| Formula | Symmetry | System | Theory | Result |
|---|---|---|---|---|
| As1 Ga4 Sb3 | R3m, No. 160 | +1.5% biaxial strain in the (0001) plane | PBEsol | lattice parameter along the a axis 4.316 Å; lattice constant c 82.40 Å; mass per unit volume 5.389 g/cm3; mean nearest-neighbour (NN) spacing 2.588 Å; shortest Ga–neighbor distance in the first coordination shell 2.455 Å; longest Ga bond length in the first coordination shell 2.661 Å |
| Hf1 Se8 Ti1 Zr2 | P2/m, No. 10 | - | r2SCAN+D3(BJ) | lattice parameter along the a axis 6.136 Å; cell parameter along the b axis 3.721 Å; lattice constant c 12.88 Å; mass per unit volume 5.875 g/cm3; mean nearest-neighbour (NN) spacing 2.625 Å; cell angle beta (conventional cell) 90.04 degrees |